| Compound | Space group | Case | Theory | Remark | Result |
|---|---|---|---|---|---|
| SnC | R3m | - | HSE | - | formation enthalpy 0.77 eV atom⁻¹ |
| FePt2Pd | Pmmm | - | HSE | - | calculated electronic band gap 0.00 eV |
| orthorhombic MnFe intermetallic | Cmmm | ε_biax = +2.4% in the (010) plane | GGA-PBEsol | doubtful | a 3.551 Å; cell length b 10.12 Å; c 3.556 Å; calculated density 8.633 g cm⁻³; average nearest-neighbour interatomic distance 2.433 Å; min. Mn–1NN distance 2.436 Å |
| tetragonal Ti3Ru2Ir intermetallic | I4/mmm | I4/mmm-ordered, unlike-pair fraction 56% | OFR2 | doubtful: it includes the strain energy of another functional's geometry | formation enthalpy -0.81 eV atom⁻¹ |
| tetragonal zirconium tungsten cobalt silicide (ZrWCoSi2) | I-4m2 | - | PBEsol+DMFT | - | highest long-lived on-site d-electron moment in the paramagnetic (PM) phase 0.559 μB; maximum equal-time d-shell moment 1.502 μB; quasiparticle mass renormalization 1.482 |
| rhombohedral lanthanum lutetium phosphide (LaLuP2) | R-3m | P2/m-ordered, unlike-pair fraction 50% | GGA-PBEsol | - | configurational energy (R-3m ordering taken as zero) -0.001 meV atom⁻¹ |
| monoclinic manganese chromium sulfide (Mn2CrS6) | C2/m | - | r2SCAN+rVV10 | - | electronic density of states near the Fermi level (within about 0.2 eV) 0.278 states/eV per atom; spin polarization ratio near the Fermi energy 72.77 %; highest spin magnetic moment among all atomic sites 3.143 μB |
| trigonal zirconium niobium aluminum carbide (Zr3NbAl2C2) | P-3m1 | P-3m1-ordered, unlike-pair fraction 0% | TPSS | doubtful: it includes the strain energy of another functional's geometry | configurational energy (P3m1 ordering taken as zero) 9.214 meV atom⁻¹ |